Simulation summary

PBEsol predicts that Mg4ZnCdO6 (C2, #5) has a V/N of 10.1 Å³ per atom.
HSE06+BSE predicts that carbon dioxide phase III (at 0.5 GPa) has a binding energy of the lowest zero-momentum exciton of 4.783 eV and a real part of the complex refractive index at 589 nm with excitonic effects of 1.516. In experiments on CO2 (solid, Pa-3) at ambient pressure, the refractive index is 1.41 (at 589 nm).
PBEsol gives RuPdSi (P4/nmm, #129) (on the lattice of CoPdSi) a reflectance at 589 nm of 47.81 %, a refractive index at 589 nm of 2.163, an optical extinction coefficient at a wavelength of 589 nm of 2.564, a refractive index at 193 nm of 1.843 and an optical extinction coefficient at a wavelength of 193 nm of 1.794.
r²SCAN gives Sr3HfSnO7 (I4mm, #107) (on the lattice of Ca3HfSnO7) a calculated minimum direct band gap of 4.783 eV.
PBEsol+DMFT gives Fe7Al (I4/mmm, #139) (+1.2% biaxial strain in the (001) plane) a maximum dynamically screened moment of a d shell in the paramagnetic state of 2.218 μ_B and a max. d-shell μ_inst of 2.546 μ_B.
r2SCAN+rVV10 gives BaCaHf2O6 (Fm-3m, #225) a heat of formation of -3.62 eV/atom.
GAM gives MgCd5Se2Te4 (P3m1, #156) a bulk modulus K of 32 GPa.
LDA gives rhombohedral bismuth (+1.5% uniaxial strain along [11-20]) a strain-induced change in total energy of 1.328 meV per atom and an applied uniaxial stress (σ > 0 for tension) of 0.838 GPa.
PBEsol gives AlAuF6 (R-3, #148) (remark: doubtful: a missing or small moment may come from starting with too little spin, or none) a density of states N(E) averaged over approximately EF ± 0.2 eV of 1.243 states/eV per atom.
HSE06 gives yttrium monocarbide (Fm-3m, #225) a heat of formation of 0.09 eV/atom.
PET-OMat-S (machine-learned potential) gives TiCo (Pm-3m, #221) a V/N of 13.3 Å³ per atom.
PET-OMat-S (machine-learned potential) predicts that Nb2MoSe4Te2 (P3m1, #156) (remark: doubtful: it includes the strain energy of another functional's geometry) has a heat of formation of -0.65 eV/atom.